Q: What does DFT (r2SCAN) give for UVC$_2$ in Pnma, orthorhombic?
A: The imaginary part of the dielectric constant due to interband transitions at 3 eV is 18 and the imaginary part of the dielectric constant due to interband transitions at 5 eV is 10.

Q: What does r2SCAN+rVV10 give for Sr$_2$Rh$_3$PdBi$_4$ in P$\bar{4}$m2, tetragonal?
A: The C$_{abs}$/V of a small sphere in water (400–700 nm) is 27 μm²/μm³ and the C$_{abs}$/V of a small sphere in water (700–1350 nm) is 7.7 μm²/μm³.

Q: What does DFT (r2SCAN) give for TlPd3O4 in Fm-3m?
A: The ⟨q$_{Bader}$⟩(Tl) is 1.04 e, the ⟨q$_{Bader}$⟩(Pd) is 0.90 e and the ⟨q$_{Bader}$⟩(O) is -0.93 e.

Q: What does DFT (r2SCAN) give for Sc2CoAuC in P4/mmm?
A: The bulk modulus B$_0$ is 135 GPa.

Q: What does DFT (r2SCAN) give for Mg$_2$IrGe$_2$ in C2/m, monoclinic?
A: The CIE L* is 75, the a* is 4, the color parameter b* is 3 and the CIELAB chroma is 5.

Task: estimate the DFT (r2SCAN) result for Gd$_2$HfO$_5$ in C2/c, monoclinic.
Answer: ΔE$_{hull}$ 60 meV/atom, energy of cohesion 7.30 eV/atom, theoretical density 8.20 g cm⁻³ and formation energy E$_f$ calculated with spin–orbit coupling (SOC) -3.720 eV/atom

Q: What does hybrid DFT (HSE06) give for RbLu2CuSeS3 in Cmcm?
A: The calculated electronic band gap is 1.82 eV.

Q: What does DFT (r2SCAN) give for Cs3NdNb2O8 in P-3m1?
A: The density of states effective mass for electrons is 1.6 m₀, the electron effective density of states (Nc) at 300 K is 4.9e+19 per cm³, the energy of the next conduction band above the lowest one is 0.00 eV, the effective hole mass is 5.8 m₀, the m$_h$* (DOS) is 12 m₀ and the effective density of states for holes at T = 300 K is 1e+21 per cm³.